ZrHfO4 (Pc, #7), tantalum incorporated on the hafnium sublattice (Ta_{Hf}), polar orthorhombic phase, Hf and Zr in alternate (001) planes, charge 0, spin 1/2, about C1 symmetry, nucleus: O with 1 Ta at 2.12 Å, 2 Zr at 2.15 to 2.25 Å and 1 Hf at 2.25 Å, 2.12 Å from the atom with the most spin by HSE06 -> principal ¹⁷O hyperfine value (smallest in size) 4.46 MHz, principal ¹⁷O hyperfine value (middle in size) 5.41 MHz, principal ¹⁷O hyperfine value (largest in size) -5.75 MHz, core-polarization part of the isotropic ¹⁷O hyperfine coupling 1.37 MHz
bromellite (BeO), antimony incorporated on the beryllium sublattice (Sb_{Be}), charge state +3, free-carrier scattering neglected, defect concentration 1 × 10²⁰ cm⁻³, directionally averaged by r2SCAN + T-matrix and Boltzmann transport (remark: this method missed its lab check on dopants that give free carriers; its structure depends on the supercell's size) -> lattice thermal conductivity at 300 K (with only the defect's mass change) 183 W/(m K)
dried amorphous SiO2 substrate with exposed, strained silicon sites and 1.4 × 10¹⁴ free OH groups per cm², C atom (bonded to H and 2 C; one of 5 alike) of intact adsorbed SiPh(OMe)3, surface concentration Γ = 0.69 nm⁻² by r2SCAN on r2SCAN+rVV10 geometries (remark: one small patch, and a learned potential made the glass; the surface is metastable, as it has a lower form; at best metastable, as a reacted form is lower) -> Bader charge of C (ground state) 0.05 e, Bader charge of C (with the core hole, counting its charge) -1.23 e, adsorbate's gain of Bader electrons with the core hole (which overstates the charge transfer) 0.05, range of the initial-state C 1s shifts over the like atoms (highest less lowest) 0.24 eV
aqueous conversion of [TiF3(OH)(H2O)2]⁻ (octahedral, doublet) to [TiF3(OH)(H2O)]⁻ (trigonal bipyramidal, doublet), stoichiometry completed with H₂O(l) by PBE0-D3(BJ)/SMD//B3LYP-D4 with no outer waters (remark: not checked against measurements) -> standard Gibbs energy change at 25 °C 0.4 kJ/mol
5.3 nm⁻² HCl adsorbed on β-Si3N4(0001) with 6.0 nm⁻² OH and 6.0 nm⁻² NH, removal of one surface atom as SiCl4(g), simulation cell with a 1.50 nm² cross-section parallel to the surface by HSE06//r2SCAN+rVV10 (remark: not checked against measurements; a rebuilt layer, which a real surface needn't reach; an upper bound; the starting surface has a lower form) -> removal energy (at the easiest site found, with any ligands taken from the surface) 4.13 eV
bare Cu(100), N atom (in H3N2; bonded to 2 H and N, and to Cu of the surface) of the adsorbed product of the step N2H4 → NHNH2* + H* (N2H4 dissociates at a bond to H), coverage 0.99 per nm² by PBEsol ΔSCF on r2SCAN+rVV10 geometries (remark: the product may have lower forms) -> core-level N 1s binding energy (from the Fermi level, calibrated to one measured line) 400.38 eV
monoclinic HfO2(-111) hydroxylated to 2.3 bridged and 2.3 terminal OH groups/nm², O atom (in C5CrO5; bonded to C, and to Hf of the surface; one of 2 alike) of the adsorbed product of the step Cr(CO)6 → Cr(CO)5* + CO, surface concentration Γ = 0.76 nm⁻² by HSE06 ΔSCF on r2SCAN+rVV10 geometries (remark: its lab check passed, but had no case like this; the product may have lower forms; less sure, as electrons probably drifted into a level that the hole pulls down) -> core-level O 1s binding energy (from the vacuum level of the adsorbate-free surface, calibrated to one measured line) 538.55 eV, core-level O 1s binding-energy shift (relative to the substrate's own line) 3.35 eV
Mg-substituted AlAs (F-43m, 1.56% Mg occupancy on the Al site, 3.4×10²⁰ cm⁻³), periodic charge-neutral doping, pristine r2SCAN lattice constants, SOC not included by r²SCAN (remark: the same calculation in HSE06 missed its lab check) -> calculated change in the band gap on doping (between the host-like band edges) -0.031 eV
CoPtO2 (R-3m, #166), delafossite structure, in shear on (0001) along [01-10], other stresses relaxed by GGA-PBEsol -> true shear stress (at 1.4% shear strain) 1.16 GPa, true shear stress (at 3.5% shear strain) 2.91 GPa, true shear stress (at 7% shear strain) 5.84 GPa, true shear stress (at 10.5% shear strain) 8.85 GPa, true shear stress (at 14% shear strain) 11.9 GPa, true shear stress (at 17.5% shear strain) 15.2 GPa
reaction Al(CH3CH(CH2)CH3)2(dmap)* → Al(CH3CH(CH2)CH3)2* + dmap* on Al/Cu-terminated θ-CuAl2(101), dmap: 1-dimethylamino-2-propoxide by r2SCAN+rVV10//rev-vdW-DF2 (remark: this method puts whole depositions too far uphill) -> reaction energy (each species adsorbed separately) 0.12 eV
amorphous mixed oxide of indium, gallium and zinc in the atomic proportions 1:3:6, O atom (bonded to 1 In, 1 Ga and 2 Zn; to 1 Ga and 3 Zn without the defect; 3.67 Å from the defect) at interstitial H (charge +1; as a hydroxyl; nearest metals Zn at 2.4 Å, Zn at 2.4 Å, Zn at 2.5 Å, Ga at 2.6 Å and Zn at 2.6 Å) by LAK on r2SCAN geometries (remark: such values missed their lab check; a learned potential made the glass) -> quadrupole coupling C_Q of ¹⁷O 3.96 MHz
CH2CH2C(O)CHCCCH adsorbed on Ir(100) by rev-vdW-DF2 (remark: this method missed its lab check) -> formation energy (against CH4(g), H2O(g) and H2(g)) 6.23 eV
lone Cu adatom on pristine Ge(100) (asymmetric dimers, p(2×2) periodicity), without surface reaction by HSE06+D3(BJ)//r2SCAN+rVV10 (remark: the same calculation in r2SCAN+rVV10 missed its lab check; an atom lies within the surface) -> binding energy against the free atom (positive if bound) 2.83 eV
α-Al2O3 (R-3c, #167), chlorine–fluorine complex (Cl_{O}–F_{O}), charge-state-specific ground-state geometry by HSE06 (remark: its two charges lie on unlike sites or axes; not checked against measurements) -> transition level above valence band (0/-2) 7.61 eV, pressure coefficient of the transition level's height above the valence band (0/-2) 29 meV/GPa, pressure coefficient of the transition level's depth below the conduction band (0/-2) 22 meV/GPa
lone strontium adatom on suspended monolayer 1H-TaS2 with one oxygen dopant replacing an S atom of the upper face, adsorbed from above, 48-atom sheet supercell by rev-vdW-DF2 -> work function (on the atom's side) 4.56 eV
substitutional F at the O site in a-InGaZnO with In:Ga:Zn = 2:1:3, O site originally coordinated by two Zn at 1.98 and 2.08 Å and two In at 2.17 and 2.22 Å by HSE06 (relaxed in HSE06) (remark: a learned potential made the glass; not checked against measurements; one site in one model) -> Fermi level, counted upwards from the conduction band minimum, at which the ion takes two electrons and parts into a neutral O vacancy and a distant ion (charge +1) 1.00 eV